DFT results

According to PBEsol+D3(BJ)+SOC, a 2D form of 1T-tin(IV) selenide (space group P-3m1) (layer number N = 1) has an ionization potential of 5.93 eV.

At the DFT (PBEsol) level, a neutral Se vacancy in a sheet of GaSe (32-atom cell) (remark: doubtful) shows an ionization potential of 5.44 eV.

According to DFT (LDA), the (11-20) surface of CdZnSe2 (space group R3m) (16.8 Å film) has an ionization potential of 5.72 eV.

At the DFT (PBE) level, a 2D form of rhombohedral GeSb2SeTe3 (space group R3m) (2L) shows an ionization potential of 4.72 eV.